At the r2SCAN+rVV10, for the best-conducting or the mean polarisation level, S<sub>2</sub>TeY<sub>4</sub> (R-3m) (remark: above a zero of ε1 at 0.20 eV that is too damped to count) shows a lowest plasmon energy (best-conducting or mean polarization) of 16.11 eV.
At the r2SCAN, for the best-conducting or the mean polarisation level, Sc5Se4S (R-3m) (remark: above a zero of ε1 at 2.54 eV that is too damped to count) shows a lowest plasmon energy (best-conducting or mean polarization) of 18.64 eV.
According to r2SCAN, for the best-conducting or the mean polarisation, tetragonal CoO<sub>6</sub>OsSr<sub>2</sub> has a lowest plasmon energy (best-conducting or mean polarization) of 1.16 eV.
According to r2SCAN, for the best-conducting or the mean polarisation, L21 AlCoMn<sub>2</sub> (remark: above a zero of ε1 at 1.28 eV that is too damped to count) has a lowest plasmon energy (best-conducting or mean polarization) of 16.05 eV.
According to r2SCAN, for the best-conducting or the mean polarisation, Bi<sub>3</sub>Pt<sub>2</sub>Sb (P2<sub>1</sub>) (remark: above a zero of ε1 at 0.32 eV that is too damped to count) has a lowest plasmon energy (best-conducting or mean polarization) of 14.83 eV.
At the r2SCAN, for the best-conducting or the mean polarisation level, Ba<sub>3</sub>CuZn<sub>3</sub> (Imm2) shows a lowest plasmon energy (best-conducting or mean polarization) of 7.40 eV.
At the r2SCAN, for the best-conducting or the mean polarisation level, Au<sub>2</sub>Si<sub>2</sub>Sm (I4/mmm) (remark: above a zero of ε1 at 1.65 eV that is too damped to count) shows a lowest plasmon energy (best-conducting or mean polarization) of 15.26 eV.
At the r2SCAN+rVV10, for the best-conducting or the mean polarisation level, Na13Cd3 (Amm2) shows a lowest plasmon energy (best-conducting or mean polarization) of 6.99 eV.
At the r2SCAN, for the best-conducting or the mean polarisation level, antiperovskite AlLa<sub>3</sub>N (remark: above a zero of ε1 at 0.58 eV that is too damped to count) shows a lowest plasmon energy (best-conducting or mean polarization) of 11.43 eV.
According to PBEsol, for the best-conducting or the mean polarisation, CInNbV (P6<sub>3</sub>mc) (wavelength: 633, thickness: 10) (remark: above a zero of ε1 at 0.83 eV that is too damped to count) has a lowest plasmon energy (best-conducting or mean polarization) of 16.83 eV.
According to r2SCAN+rVV10, for the best-conducting or the mean polarisation, ScNi2Al (Fm-3m) (remark: above a zero of ε1 at 1.90 eV that is too damped to count) has a lowest plasmon energy (best-conducting or mean polarization) of 15.57 eV.
At the r2SCAN, for the best-conducting or the mean polarisation level, Co<sub>2</sub>InSc<sub>6</sub> (Immm) (remark: above a zero of ε1 at 0.49 eV that is too damped to count) shows a lowest plasmon energy (best-conducting or mean polarization) of 13.22 eV.
According to r2SCAN, for the best-conducting or the mean polarisation, Pd<sub>2</sub>SbTe (P-6m2) (wavelength: 633, thickness: 10) (remark: above a zero of ε1 at 3.82 eV that is too damped to count) has a lowest plasmon energy (best-conducting or mean polarization) of 16.76 eV.
At the r2SCAN, for the best-conducting or the mean polarisation level, GaRhSr<sub>2</sub> (R3m) shows a lowest plasmon energy (best-conducting or mean polarization) of 5.26 eV.
At the r2SCAN+rVV10, for the best-conducting or the mean polarisation level, InMgSc (P-62m) (remark: above a zero of ε1 at 0.25 eV that is too damped to count) shows a lowest plasmon energy (best-conducting or mean polarization) of 12.46 eV.
According to r2SCAN, for the best-conducting or the mean polarisation, AlB<sub>4</sub>Fe<sub>2</sub>V (Pmmm) (remark: above a zero of ε1 at 0.59 eV that is too damped to count) has a lowest plasmon energy (best-conducting or mean polarization) of 23.87 eV.
According to r2SCAN, for the best-conducting or the mean polarisation, Au<sub>3</sub>Li<sub>6</sub>Tl (P2<sub>1</sub>/m) (wavelength: 1240, thickness: 10) has a lowest plasmon energy (best-conducting or mean polarization) of 8.60 eV.
According to r2SCAN, for the best-conducting or the mean polarisation, Zr2Te3 (C2/m) (remark: above a zero of ε1 at 1.51 eV that is too damped to count) has a lowest plasmon energy (best-conducting or mean polarization) of 17.14 eV.
According to r2SCAN+rVV10, for the best-conducting or the mean polarisation, CaBi3O6 (R-3) has a lowest plasmon energy (best-conducting or mean polarization) of 1.72 eV.
At the r2SCAN, for the best-conducting or the mean polarisation level, CuLaSi (P6<sub>3</sub>/mmc) (remark: above a zero of ε1 at 0.49 eV that is too damped to count) shows a lowest plasmon energy (best-conducting or mean polarization) of 13.38 eV.
At the r2SCAN, for the best-conducting or the mean polarisation level, Fe<sub>2</sub>Ni<sub>15</sub>Y<sub>2</sub> (R-3m) shows a lowest plasmon energy (best-conducting or mean polarization) of 8.71 eV.
At the r2SCAN, for the best-conducting or the mean polarisation level, HoNiC2 (Amm2) (remark: above a zero of ε1 at 1.37 eV that is too damped to count) shows a lowest plasmon energy (best-conducting or mean polarization) of 16.79 eV.
According to r2SCAN+rVV10, for the best-conducting or the mean polarisation, Th4AlGe (I422) has a lowest plasmon energy (best-conducting or mean polarization) of 13.88 eV.
According to r2SCAN+rVV10, for the best-conducting or the mean polarisation, Bi<sub>4</sub>Sb<sub>3</sub>Te (P-3m1) (wavelength: 633, thickness: 10) has a lowest plasmon energy (best-conducting or mean polarization) of 14.68 eV.